{"formula": "Tl2HgBr4", "sg": "C2/m", "case": "(001) surface, 14.8 Å film", "xc": "DFT (PBEsol)", "E_vac − E_VBM [eV]": 5.72}
{"formula": "BaSiF6(110)", "sg": "Fm-3m, cubic", "case": "d_slab = 12.1 Å", "xc": "optB88-vdW", "E_vac − E_VBM [eV]": 7.64}
{"formula": "potassium zinc antimonide KZnSb", "sg": "P-6m2, hexagonal", "case": "(11-20) facet, d_slab = 11.2 Å", "xc": "DFT-LDA", "E_vac − E_VBM [eV]": 3.81}
{"formula": "MgCd3S2Te2", "sg": "Cm", "case": "(010) surface, 4.3 Å film", "xc": "HSE06 hybrid DFT", "E_vac − E_VBM [eV]": 6.34}